| compound | theory | remark | result |
|---|---|---|---|
| Y3Ir gate on amorphous HfO2 | r2SCAN | a learned potential made the glass | metal work function after separation from the dielectric 2.93 eV |
| Sb3Al gate on amorphous Al2O3 | r2SCAN | a learned potential made the glass | metal work function after separation from the dielectric 4.35 eV; unrelaxed Wad 0.977 J/m2 |
| Pt3Au gate on amorphous HfSiO4 | r2SCAN | a learned potential made the glass | metal work function after separation from the dielectric 5.30 eV; unrelaxed Wad 0.596 J/m2 |
| Hf gate on amorphous HfO2 | r2SCAN | a learned potential made the glass | metal work function after separation from the dielectric 3.56 eV; unrelaxed Wad 3.94 J/m2 |
| AgSn gate on amorphous HfO2 | r2SCAN | a learned potential made the glass | metal work function after separation from the dielectric 4.22 eV; unrelaxed Wad 0.424 J/m2 |
| IrW on amorphous HfO2 | r2SCAN | a learned potential made the glass | metal work function after separation from the dielectric 4.55 eV; unrelaxed Wad 3.05 J/m2 |
| PtY on amorphous ZrO2 | r2SCAN | a learned potential made the glass | metal work function after separation from the dielectric 3.08 eV; unrelaxed Wad 3.07 J/m2 |
| Pd3Al on amorphous ZrO2 | r2SCAN | a learned potential made the glass | metal work function after separation from the dielectric 4.60 eV; unrelaxed Wad 1.26 J/m2 |
| Os3Ti gate on amorphous ZrO2 | r2SCAN | a learned potential made the glass | metal work function after separation from the dielectric 4.04 eV; unrelaxed Wad 3.28 J/m2 |
| IrPd gate on amorphous HfO2 | r2SCAN | a learned potential made the glass | metal work function after separation from the dielectric 4.68 eV; unrelaxed Wad 1.26 J/m2 |
| Re gate on amorphous ZrO2 | r2SCAN | a learned potential made the glass | metal work function after separation from the dielectric 4.55 eV; unrelaxed Wad 3.05 J/m2 |
| Rh3Hf gate on amorphous HfO2 | r2SCAN | a learned potential made the glass | metal work function after separation from the dielectric 4.19 eV; unrelaxed Wad 2.46 J/m2 |